Simulation summary

- Mn<sub>2</sub>P<sub>3</sub> in C2/m: r²SCAN (remark: metallic, and in good metals electrons carry most of the heat) K/μ 0.75, longitudinal wave velocity 6.47 km s⁻¹, transverse sound velocity 4.48 km s⁻¹, average acoustic velocity 4.87 km s⁻¹, θ<sub>D</sub> 609 K, minimum lattice thermal conductivity 1.5 W m-1 K-1
- NiSrLiF<sub>6</sub> in P-31c: r²SCAN+U K/μ 2.36, longitudinal wave velocity 5.13 km s⁻¹, transverse sound velocity 2.67 km s⁻¹, average acoustic velocity 2.99 km s⁻¹, θ<sub>D</sub> 376 K, minimum lattice thermal conductivity 1.0 W m-1 K-1
- Al<sub>8</sub>Mn<sub>4</sub>Ce in I4/mmm: r²SCAN partial DOS of Ce 5d states at E<sub>F</sub> per eV and Ce atom 0.28, partial DOS of Ce 4f states at E<sub>F</sub> per eV and Ce atom 2.24, partial DOS of Mn 3d states at E<sub>F</sub> per eV and Mn atom 0.50, partial DOS of Al 3p states at E<sub>F</sub> per eV and Al atom 0.13
- Na8CeSi6O18 in R-3m: r²SCAN theoretical E<sub>gap</sub> 2.25 eV
- Ni<sub>8</sub>VB<sub>2</sub> in C2/m: r²SCAN average partial charge on vanadium by Bader partitioning 1.12 e, average partial charge on nickel by Bader partitioning -0.08 e, average partial charge on boron by Bader partitioning -0.25 e
- BiIn<sub>5</sub>Mg<sub>6</sub> in Immm: r²SCAN DOS(E<sub>F</sub>) 0.36 per eV per atom
- BaAuSnGe2 in I4mm: r²SCAN Im ε<sub>inter</sub> at ħω = 0.5 eV 51, Im ε<sub>inter</sub> at ħω = 0.75 eV 37, Im ε<sub>inter</sub> at ħω = 1 eV 26, Im ε<sub>inter</sub> at ħω = 1.25 eV 26, Im ε<sub>inter</sub> at ħω = 1.5 eV 22, Im ε<sub>inter</sub> at ħω = 2 eV 16
- hexagonal perovskite NiRbCl<sub>3</sub>: r²SCAN+U magnetic moment 0.00 μB per atom
- RuIr2Sn7 in Fmm2: r²SCAN ρ × λ (worst axis) 42.2 ×10⁻¹⁶ Ω m²
- NbTi<sub>2</sub>Hf in P4/mmm: r²SCAN cell volume per atom 19.0 Å^3/atom
- Rb3CePu2O9 in Cm: r²SCAN μ_0M_s 0.23 T
- Y<sub>2</sub>Si in C2/m: r²SCAN 44 component of the elastic stiffness tensor in Voigt notation 57.0 GPa, 55 component of the elastic stiffness tensor in Voigt notation 40.4 GPa, 66 component of the elastic stiffness tensor in Voigt notation 41.1 GPa, 15 component of the elastic stiffness tensor in Voigt notation 1.4 GPa, 25 component of the elastic stiffness tensor in Voigt notation -5.2 GPa, 35 component of the elastic stiffness tensor in Voigt notation 10.5 GPa